Compound, Symmetry, Functional, Remark, Magnetic moment [μB/atom]
rhombohedral Ta3WMoC4, R3m, r²SCAN, -, 0.00
CuMn5Ge2O12, P1, r²SCAN, the magnetic order is undecided, 0.00